Simulation summary

hybrid DFT (HSE06) run on diamond-cubic Ge (Fd-3m), interstitial Mn, at the measured lattice, charge +1, spin 2, about C3v symmetry, nucleus: Ge with 4 Ge at 2.43 to 2.51 Å and 1 Mn at 2.59 Å, 2.59 Å from the atom with the most spin, mean of 3 alike (remark: the isotropic part lacks core polarization) finished: ⁷³Ge A-tensor principal component with the smallest absolute value = 0.50 MHz, germanium-73 hyperfine tensor eigenvalue with the middle absolute value = 0.81 MHz, ⁷³Ge principal hyperfine coupling constant (largest in magnitude) = 2.16 MHz
hybrid DFT (HSE06) run on 2H-AlN, Ge(Al)-Ge(Al) pair, charge +1, spin 1/2, about Cs symmetry, nucleus: Ge with 4 N at 1.82 to 1.89 Å, part of the defect, 3.22 Å from the atom with the most spin (remark: this charge is never the stable one; rough, as it's sensitive to the k-mesh; the isotropic part lacks core polarization) finished: ⁷³Ge A-tensor principal component with the smallest absolute value = -1.61 MHz, germanium-73 hyperfine tensor eigenvalue with the middle absolute value = -2.01 MHz, ⁷³Ge principal hyperfine coupling constant (largest in magnitude) = -5.67 MHz
hybrid DFT (HSE06) run on rutile GeO2, point defect Cd(Ge), charge -1, spin 1/2, about D2h symmetry, nucleus: Ge with 6 O at 1.85 to 1.91 Å, 3.45 Å from the atom with the most spin, mean of 4 alike (remark: the isotropic part lacks core polarization) finished: ⁷³Ge A-tensor principal component with the smallest absolute value = 3.72 MHz, germanium-73 hyperfine tensor eigenvalue with the middle absolute value = 4.09 MHz, ⁷³Ge principal hyperfine coupling constant (largest in magnitude) = 4.16 MHz